Computed values

formula, case, functional, remark, result
clean (0001) facet of Ru, "reaction Hf(OtBu)4 → C16H35HfO4* + H* (by C-H scission; Hf(OtBu)4 = tetrakis(tert-butoxo)hafnium) at a full inhibitor layer of bis(dimethylamino)dimethylsilane (bound by SiMe2(NMe2)2 → SiC6H17N2* + ½ H2; 1.9 per nm²), cell footprint 1.57 nm²", r2SCAN+rVV10, "the inhibitors move aside, over an unknown barrier", C–H distance of the forming or breaking bond in the activated complex 1.60 Å; H–Ru distance of the forming or breaking bond in the activated complex 1.71 Å; C–Ru distance of the forming or breaking bond in the activated complex 2.34 Å
clean (110) facet of W, "reaction HfCp(NMe2)3 → C11H22HfN3* + H* (by C-H scission; HfCp(NMe2)3 = (cyclopentadienyl)tris(dimethylamido)hafnium) at a full inhibitor layer of (dimethylamino)trimethylsilane (bound by SiMe3(NMe2) → SiC5H14N* + ½ H2; 2.0 per nm²), less one molecule per cell,, cell footprint 1.48 nm²", r2SCAN+rVV10, an unconfirmed saddle, C–H distance of the forming or breaking bond in the activated complex 1.39 Å; H–W distance of the forming or breaking bond in the activated complex 2.14 Å; C–W distance of the forming or breaking bond in the activated complex 3.24 Å